[ωB97X-D3(BJ)] homogeneous gas reaction Al(CH3)2Cl + F → Al(CH2)(CH3)Cl + HF (abstraction by F): entropy of reaction at 298 K and 1 bar = 14.5 J/(mol K), zero-point vibrational energy contribution to the heat of reaction = -8.1 kJ mol⁻¹
[ωB97X-D3(BJ)] the gas-phase protolysis PtH(CH3)(cod) + H2 → PtH2(cod) + CH4, cod: 1,5-cyclooctadiene: entropy of reaction at 298 K and 1 bar = 15.5 J/(mol K), zero-point vibrational energy contribution to the heat of reaction = 15.4 kJ mol⁻¹